First-principles data

Se diffusion in bulk fcc Ag by r²SCAN (remark: this method missed its lab check) → Se_Ag–V_Ag pair migration barrier 0.61 eV